DFT results

crystal  system  theory  remark  result
bare Cu(111) surface  ordered monolayer of the thiol C12H10S (R-SH → RS* + ½ H2, R = biphenyl-4-yl), molecules packed at 4.55 per nm², 2 to a cell  r²SCAN+rVV10 on rev-vdW-DF2 geometries  this kind of calculation missed its lab check; without the metal adatoms that real thiolates bind; such changes were mostly too negative  work function shift ΔΦ on coating -1.46 eV
bare monoclinic HfO2(-111)  ordered monolayer of the carboxylic acid C13H26O2 (R-COOH → RCOO* + H*, R = dodecyl, H* on a surface anion), 2.29 molecules per nm², 1 per cell  rev-vdW-DF2  this kind of calculation missed its lab check; such changes were mostly too negative  work function shift ΔΦ on coating (vacuum-level step, excluding band bending) -1.47 eV
bare Mo(110)  ordered monolayer of the phosphonic acid C18H39O3P (R-PO(OH)2 → RPO3H* + ½ H2, R = octadecyl), 3.58 molecules per nm², 1 per cell  optB88-vdW on rev-vdW-DF2 geometries  this kind of calculation missed its lab check; such changes were mostly too negative; noisy by about 0.05 eV  work function shift ΔΦ on coating -1.84 eV
bare α-Al2O3(0001)  ordered monolayer of the phosphonic acid C12H24F3O3P (R-PO(OH)2 → RPO3H* + H*, R = 12,12,12-trifluorododecyl, H* on a surface anion), 2.56 molecules per nm², 1 per cell  optB88-vdW on rev-vdW-DF2 geometries  this kind of calculation missed its lab check; such changes were mostly too negative; protons moved, so the layer isn't quite the equation's product; includes a rearrangement of the surface  work function shift ΔΦ on coating (vacuum-level step, excluding band bending) 0.35 eV
bare Co(0001) surface  ordered monolayer of the alkyne C10H18 (R-C≡CH → RCC* + ½ H2, R = octyl), molecules packed at 4.76 per nm², 1 to a cell  optB88-vdW on rev-vdW-DF2 geometries  this kind of calculation missed its lab check; such changes were mostly too negative; noisy by about 0.05 eV  work function shift ΔΦ on coating -1.31 eV
bare W(110) surface  ordered monolayer of the phosphonic acid C10H6F17O3P (R-PO(OH)2 → RPO3H* + ½ H2, R = 1H,1H,2H,2H-perfluorodecyl), molecules packed at 2.83 per nm², 1 to a cell  optB88-vdW on rev-vdW-DF2 geometries  this kind of calculation missed its lab check; such changes were mostly too negative; noisy by about 0.05 eV  work function shift ΔΦ on coating -1.77 eV
bare (111)-oriented Cu2O surface  ordered monolayer of the phosphonic acid C2H7O3P (R-PO(OH)2 → RPO3H* + H*, R = ethyl, H* on a surface anion), molecules packed at 3.23 per nm², 1 to a cell  BEEF-vdW on rev-vdW-DF2 geometries  this kind of calculation missed its lab check; such changes were mostly too negative; a non-stoichiometric surface may be more stable; includes a rearrangement of the surface  work function shift ΔΦ on coating (vacuum-level step, excluding band bending) -0.87 eV
bare (100)-oriented TiN surface  ordered monolayer of the phosphonic acid C12H27O3P (R-PO(OH)2 → RPO3* + H2, R = dodecyl), molecules packed at 3.2 per nm², 2 to a cell  optB88-vdW on rev-vdW-DF2 geometries  this kind of calculation missed its lab check; such changes were mostly too negative; noisy by about 0.05 eV  work function shift ΔΦ on coating 0.76 eV